Computed values

- D022 Al<sub>3</sub>V, biaxially strained by +1% in the (110) plane, cell otherwise fixed: MACE-MPA-0 (machine-learned potential) energy relative to the unstrained cell 2.903 meV/atom, mean in-plane stress, positive in tension 3.198 GPa
- CuLaO<sub>3</sub> in R-3c, rhombohedral, uniaxial [0001] strain of -1.2%: PET-OMat-S (machine-learned potential) energy relative to the unstrained cell 1.020 meV/atom, uniaxial stress, positive in tension -2.322 GPa
- Zn<sub>5</sub>MgS<sub>4</sub>Se<sub>2</sub> in P3m1, trigonal, -2% equibiaxial strain in (0001): PBEsol+D3(BJ) energy relative to the unstrained cell 7.185 meV/atom, mean in-plane stress, positive in tension -3.014 GPa
- zinc-blende ZnS, uniaxial [001] strain of -3%: DFT (PBEsol) energy relative to the unstrained cell 3.294 meV/atom, uniaxial stress, positive in tension -1.614 GPa
- BaTiNb2O8 in P-3m1, +3% uniaxial strain along [11-20]: PET-OMat-S+D3(BJ) (machine-learned potential) energy relative to the unstrained cell 3.922 meV/atom, uniaxial stress, positive in tension 2.467 GPa
- ordered InAs<sub>0.25</sub>Sb<sub>0.75</sub> in Pmm2, orthorhombic, -1% equibiaxial strain in (001): r2SCAN meta-GGA energy relative to the unstrained cell 1.402 meV/atom, mean in-plane stress, positive in tension -0.676 GPa
- Ag<sub>8</sub>SF<sub>6</sub> in R-3, rhombohedral, +0.5% equibiaxial strain in (10-10): DFT (PBEsol) energy relative to the unstrained cell 0.081 meV/atom, mean in-plane stress, positive in tension 0.166 GPa
- cubic AlP, -1.5% equibiaxial strain in (111): GFN1-xTB (tight binding) energy relative to the unstrained cell 4.672 meV/atom, mean in-plane stress, positive in tension -2.427 GPa